With r2SCAN meta-GGA, we obtain for the carbon–oxygen complex (CSi–ON) in beta-Si3N4 (charge -1, C1 symmetry, atom: the defect's O, with 2 Si as neighbours) a single-atom spring constant k_max along the stiffest direction with all other atoms clamped of 50.2 eV/Å², an intermediate principal value of the onsite force-constant tensor Φii (all other atoms clamped) of 14.8 eV/Å² and an on-site force constant along the softest direction (all other atoms fixed) of 5.99 eV/Å².
With r2SCAN meta-GGA, we obtain for the carbon–hydrogen complex (C_Al–H_i) in α-Al2O3 (charge 0, C3 symmetry, atom: the defect's C, with 1 H and 3 O as neighbours) a single-atom spring constant k_max along the stiffest direction with all other atoms clamped of 73.1 eV/Å², an intermediate principal value of the onsite force-constant tensor Φii (all other atoms clamped) of 30.8 eV/Å² and an on-site force constant along the softest direction (all other atoms fixed) of 30.5 eV/Å².
Calculations on an oxygen interstitial (O_i) in monoclinic HfO2 (space group P2_1/c) (charge 0, at a 3-fold site of O, C1 symmetry, atom: the defect's O, with 1 O and 3 Hf as neighbours) with r2SCAN meta-GGA yield a single-atom spring constant k_max along the stiffest direction with all other atoms clamped of 27.1 eV/Å², an intermediate principal value of the onsite force-constant tensor Φii (all other atoms clamped) of 10.3 eV/Å² and an on-site force constant along the softest direction (all other atoms fixed) of 4.78 eV/Å².
Calculations on C on Si's site next to S on Si's site in diamond cubic Si (space group Fd-3m) (charge +1, C3v symmetry, atom: the defect's S, with 3 Si as neighbours) with r2SCAN meta-GGA yield a single-atom spring constant k_max along the stiffest direction with all other atoms clamped of 9.52 eV/Å², an intermediate principal value of the onsite force-constant tensor Φii (all other atoms clamped) of 9.39 eV/Å² and an on-site force constant along the softest direction (all other atoms fixed) of 5.21 eV/Å².
Calculations on the aluminum–oxygen complex (Al_Si–O_i) in 4H-SiC (4H polytype, charge -1, Cs symmetry, atom: the defect's O, with 1 C, 1 Si and 1 Al as neighbours) with r2SCAN meta-GGA yield a single-atom spring constant k_max along the stiffest direction with all other atoms clamped of 66.0 eV/Å², an intermediate principal value of the onsite force-constant tensor Φii (all other atoms clamped) of 14.4 eV/Å² and an on-site force constant along the softest direction (all other atoms fixed) of 2.77 eV/Å².
Calculations on As on Si's site next to B on Si's site in α-quartz SiO2 (space group P3221) (charge 0, C1 symmetry, atom: the defect's B, with 4 O as neighbours) with r2SCAN meta-GGA (remark: the structure may be metastable in r2SCAN) yield a single-atom spring constant k_max along the stiffest direction with all other atoms clamped of 39.4 eV/Å², an intermediate principal value of the onsite force-constant tensor Φii (all other atoms clamped) of 36.8 eV/Å² and an on-site force constant along the softest direction (all other atoms fixed) of 9.77 eV/Å².
With r2SCAN meta-GGA, we obtain for Al on Ga's site next to interstitial F in wurtzite GaN (space group P63mc) (charge +1, Cs symmetry, atom: the defect's F, with 1 N and 1 Al as neighbours) a single-atom spring constant k_max along the stiffest direction with all other atoms clamped of 26.8 eV/Å², an intermediate principal value of the onsite force-constant tensor Φii (all other atoms clamped) of 4.56 eV/Å² and an on-site force constant along the softest direction (all other atoms fixed) of 1.01 eV/Å².
Calculations on O on S's site next to W on Mo's site in 2H-MoS2 (space group P63/mmc) (2H polytype, at the measured lattice, charge 0, Cs symmetry, atom: the defect's O, with 1 W and 2 Mo as neighbours) with r2SCAN meta-GGA yield a single-atom spring constant k_max along the stiffest direction with all other atoms clamped of 16.6 eV/Å², an intermediate principal value of the onsite force-constant tensor Φii (all other atoms clamped) of 13.4 eV/Å² and an on-site force constant along the softest direction (all other atoms fixed) of 12.6 eV/Å².
Calculations on a fluorine dopant on an oxygen site (FO) in orthorhombic Si2N2O (space group Cmc2_1) (charge -1, C1 symmetry, atom: the defect's F, with 1 Si as neighbours) with r2SCAN meta-GGA yield a single-atom spring constant k_max along the stiffest direction with all other atoms clamped of 14.7 eV/Å², an intermediate principal value of the onsite force-constant tensor Φii (all other atoms clamped) of 5.52 eV/Å² and an on-site force constant along the softest direction (all other atoms fixed) of 3.02 eV/Å².
Calculations on interstitial H in wurtzite AlN (space group P63mc) (charge -1, C3v symmetry, atom: the defect's H, with 3 Al as neighbours) with r2SCAN meta-GGA yield a single-atom spring constant k_max along the stiffest direction with all other atoms clamped of 10.6 eV/Å², an intermediate principal value of the onsite force-constant tensor Φii (all other atoms clamped) of 10.6 eV/Å², an on-site force constant along the softest direction (all other atoms fixed) of 6.83 eV/Å² and a ΔZPE (H − D, harmonic approximation) of 85 meV.
With r2SCAN meta-GGA, we obtain for interstitial F next to interstitial H in bixbyite In2O3 (space group Ia-3) (charge 0, C1 symmetry, atom: the defect's H, with 1 O as neighbours) a single-atom spring constant k_max along the stiffest direction with all other atoms clamped of 41.8 eV/Å², an intermediate principal value of the onsite force-constant tensor Φii (all other atoms clamped) of 3.39 eV/Å², an on-site force constant along the softest direction (all other atoms fixed) of 3.16 eV/Å² and a ΔZPE (H − D, harmonic approximation) of 93 meV.
Calculations on interstitial N in monoclinic ZrO2 (space group P21/c) (charge +1, C1 symmetry, atom: the defect's N, with 2 O and 2 Zr as neighbours) with r2SCAN meta-GGA yield a single-atom spring constant k_max along the stiffest direction with all other atoms clamped of 26.5 eV/Å², an intermediate principal value of the onsite force-constant tensor Φii (all other atoms clamped) of 16.8 eV/Å² and an on-site force constant along the softest direction (all other atoms fixed) of 13.3 eV/Å².
Calculations on the phosphorus–vacancy complex (PSi–VZr) in tetragonal ZrSiO4 (space group I4_1/amd) (charge -3, C2v symmetry, atom: the defect's P, with 4 O as neighbours) with r2SCAN meta-GGA yield a single-atom spring constant k_max along the stiffest direction with all other atoms clamped of 78.8 eV/Å², an intermediate principal value of the onsite force-constant tensor Φii (all other atoms clamped) of 64.3 eV/Å² and an on-site force constant along the softest direction (all other atoms fixed) of 46.1 eV/Å².